Simulation summary

Ga vacancy near the pseudomorphic In0.5Ga0.5As/InP(001) interface (depth 2.3 Å in In0.5Ga0.5As from interface 1, 4 As nearest neighbours) was studied in DFT-HSE06 (remark: one site in one model; a metastable level; the defect moves or rebonds away from this site; this method missed its lab check), where its defect transition level (+3/+2) above EV of In0.5Ga0.5As equals 0.17 eV, its E_CBM(In0.5Ga0.5As) − ε(+3/+2) equals 0.34 eV, its defect transition level (+3/+2) above EV of InP equals 0.64 eV and its E_CBM(InP) − ε(+3/+2) equals 0.69 eV.
Within HISS, interstitial O near the interface of Al2O3 on cation-terminated In0.5Ga0.5As(001) (0.7 Å into the In0.5Ga0.5As from interface 2, the lower cation-terminated (001) face of In0.5Ga0.5As against Al2O3, bonded to 1 As + 1 In at charge +2, bonded to 1 Al + 1 Ga + 1 In at charge -2) (remark: one site in one model; a metastable level in HSE06; includes a wider rearrangement of the stack; the defect moves or rebonds away from this site; not converged with the cell's size; a charge may be bound only by the small cell; its depth differs with its charge; the same calculation in HSE06 missed its lab check) is found to have a defect transition level (-1/-2) above EV of In0.5Ga0.5As of 0.27 eV.